Simulation summary

r²SCAN+rVV10 gives neutral O_i in hexagonal Ti3SiN2 (P6_3/mmc, hexagonal) (supercell of 48 atoms) a mean density of states in a window of roughly ±0.4 eV centred on EF of 0.365 states/eV per atom.
GGA-PBEsol predicts that tetragonal AlTlPo2 (I4/mcm, tetragonal) has a volume of 31.6 Å³ per atom.
HSE predicts that a (101)-oriented surface of tetragonal AuPt4 (I4/m, tetragonal) (d_slab = 10.0 Å) has a mean density of states in a window of roughly ±0.2 eV centred on EF of 0.812 states/eV per atom.
r²SCAN+rVV10 gives orthorhombic VMnHf6N2 (Amm2, orthorhombic) a magnetization M of 0.57 Bohr magnetons per atom.
GGA-PBEsol gives Zn_Al (site 3 of 3) in orthorhombic Al4AgAu3Sr2 (C222, orthorhombic) (1 out of 12) a ΔE_sub of 0.36 eV.
PET-OMat-S (machine-learned potential) gives Mn_Ru in tetragonal RuMgAs (P4/nmm, tetragonal) (1 out of 8) a ΔE_sub of 0.30 eV.
GGA-PBEsol predicts that a (110)-oriented film of MoVTa4 (t ≈ 9 Å, outermost V atoms replaced with Ti) has an electron work function of 4.76 eV.
HSE predicts that a (110)-oriented surface of cubic Zn2PdTi (F-43m, cubic) (d_slab = 8.6 Å) has an electron work function of 4.36 eV.
r²SCAN gives cubic MnCs2Br6 (Fm-3m, cubic) a unit-cell edge length a of 10.75 angstrom.
PET-OMat-S (machine-learned potential) gives orthorhombic Au2Ag6Rh (Immm, orthorhombic) a heat of formation of 0.03 eV atom⁻¹.
HLE17 gives Br_Te (6-fold site) in rhombohedral Te4O9 (R-3, rhombohedral) (1 out of 8) a calculated widest band gap in the vicinity of the Fermi level of 1.891 eV and a calculated E_LUMO − E_HOMO of 0.406 eV.
HSE gives neutral Ca_Ba (site 1 of 2) in 6H-perovskite Ru2CaBa3O9 (supercell of 30 atoms) (remark: not the ground state; doubtful: a missing or small moment may come from starting with too little spin, or none) a calculated widest band gap in the vicinity of the Fermi level of 1.473 eV, a calculated E_LUMO − E_HOMO of 1.473 eV, a net magnetic moment of the simulation cell (spin only) of 8 μ_B and a largest local spin magnetic moment μ_spin of 1.159 μ_B.
HSE06@PBE predicts that a sheet of Ga2SeS (R3m) (3 layers) (remark: doubtful) has an electron affinity of 3.33 eV.
GGA-PBEsol gives a (001)-oriented surface of orthorhombic CuPd2Pt (Cmcm, orthorhombic) (d_slab = 7.6 Å) a surface energy σ of 1.95 J m⁻².
r²SCAN predicts that tetragonal Al2In2AsSb3 (P-4m2, tetragonal) has a unit-cell edge length a of 4.410 angstrom and a c of 12.48 angstrom.
HSE gives orthorhombic Ir2Hf2Ca (Fmmm, orthorhombic) a calculated band gap Eg of 0.00 eV.
r²SCAN gives Sb_Sn in cubic SnAu4Mg3 (Im-3m, cubic) (1 out of 4) a ΔE_sub of 0.46 eV.
GGA-PBEsol gives In_Y in orthorhombic Sc4YO (Cmcm, orthorhombic) (1 out of 4) (remark: doubtful: it relaxed to a cell whose proportions differ from the given one's by over 8%) a mean density of states in a window of roughly ±0.4 eV centred on EF of 1.094 states/eV per atom.
HSE predicts that a (10-10)-oriented film of Al3Pd2RhHf3 (~12 Å thick, indexed on the ordered crystal's axes) has a calculated band gap Eg of 0.00 eV.
GGA-PBEsol gives Ru substituting for Rh (next to 6 Co and 6 Rh) in Rh2Co3 (P-6m2) (8.33% Ru) a mean density of states in a window of roughly ±0.4 eV centred on EF of 1.245 states/eV per atom, a spin polarization near the Fermi level of -11.46 %, a net magnetic moment of the simulation cell (spin only) of 29.78 μ_B and a largest local spin magnetic moment μ_spin of 1.664 μ_B.
DFT-LDA predicts that tetragonal Cu2PSe4 (I-42m, tetragonal) has a mean density of states in a window of roughly ±0.2 eV centred on EF of 0.826 states/eV per atom.
GGA-PBEsol gives a (010)-oriented surface of monoclinic Cu2Ag2TeO6 (C2/m, monoclinic) (d_slab = 4.4 Å) (remark: not the ground state) a mean density of states in a window of roughly ±0.2 eV centred on EF of 0.576 states/eV per atom, a spin polarization near the Fermi level of -36.70 % and a largest local spin magnetic moment μ_spin of 0.400 μ_B.
SCAN gives HfSe2 (R-3m) (remark: doubtful: it includes the strain energy of another functional's geometry) a heat of formation of -1.47 eV atom⁻¹.
r²SCAN predicts that Pd3Au5 (Cmmm) has a volumetric mass density of 16.37 g/cm^3, an average distance from each atom to its closest neighbor of 2.829 angstrom, a unit-cell edge length a of 7.948 angstrom, a unit-cell parameter b of 8.158 angstrom, a c of 4.081 angstrom and a mean Au–neighbor distance (12 nearest neighbors) of 2.862 angstrom.